Crystal & Symmetry & Method & Remark & Formation energy referenced to the R$\bar{3}$m phases of KScSe$_{2}$ and KScTe$_{2}$ [meV per atom] \\
\hline
K$_{3}$Sc$_{3}$Se$_{5}$Te & Cm & r2SCAN+D3(BJ)-ATM & doubtful: it includes the strain energy of another functional's geometry & 11.44 \\